Calculated properties

* reaction RuO(chd)* → Ru(chd)* + O* on Ru(0001), chd: 1,3-cyclohexadiene: rev-vdW-DF2 (remark: the barrier may be far too high, as the path may not begin at the reactant's lowest pose) Ru-O bond length in the transition state (breaking bond) 2.63 Å, magnitude of the imaginary vibrational wavenumber at the saddle point, slab kept rigid 44 cm⁻¹, net Bader charge on the adsorbate in the activated complex -0.59 e, ZPE correction to the forward barrier 0.06 eV